DFT results

Compound & Space group & Method & ΔE$_{f}$ [eV atom⁻¹] \\
\hline
Ag(VO)$_{2}$(PO$_{4}$)$_{2}$ & P2$_{1}$/c, monoclinic & r2SCAN+U & -2.2 \\
RhPd$_{2}$Au & R-3m, rhombohedral & r2SCAN & 0.0 \\
Sc$_{2}$ZrAl & P4/mmm, tetragonal & r2SCAN & -0.2 \\
C$_{15}$H$_{12}$Cl$_{2}$N$_{2}$ & P-1, triclinic & r2SCAN+rVV10 & 0.0 \\
PaS$_{2}$Cl & Cmcm, orthorhombic & r2SCAN+rVV10 & -1.9 \\
Na1 Pu2 S4 Y1 & #10 & r2SCAN & -2.1 \\
LaMgIr & P-62m, hexagonal & r2SCAN & -0.6 \\
V2S3 & P-1 & r2SCAN & -1.2 \\
SrAg$_{2}$MnBr$_{8}$ & P2/m, monoclinic & r2SCAN+U+rVV10 & -1.0 \\
Y$_{3}$InS$_{6}$ & Pnnm, orthorhombic & r2SCAN & -2.0 \\
Mn3OF8 & Cc & r2SCAN+U & -2.6 \\
Sr5Bi2Te2S6 & P-3m1 & r2SCAN+rVV10 & -1.8 \\
ScHf$_{2}$Ti$_{3}$ & P-62m, hexagonal & r2SCAN & 0.1 \\
Y$_{3}$MgRh$_{2}$ & P4/mmm, tetragonal & r2SCAN & -0.6 \\
Cs2 Pd3 Se6 U1 & #69 & r2SCAN+rVV10 & -1.0 \\
WFeP & Pnma, orthorhombic & r2SCAN & -0.3 \\
Y$_{2}$WMoC$_{3}$ & Cm, monoclinic & r2SCAN & -0.4 \\
Am4CmN5 & I4/m & r2SCAN & -1.4 \\
Y$_{3}$Ru$_{2}$Au & P4/mmm, tetragonal & r2SCAN & -0.6 \\
SrHoCuS3 & Cmcm & r2SCAN & -2.0 \\
Tl5ICl8 & I-4 & r2SCAN+rVV10 & -1.0 \\
Cu2NiO2 & C2/c & r2SCAN & -0.6 \\
ScNi$_{15}$Al$_{4}$ & P4/mmm, tetragonal & r2SCAN & -0.4 \\
CaIn$_{2}$HfO$_{6}$ & R3, rhombohedral & r2SCAN & -2.7 \\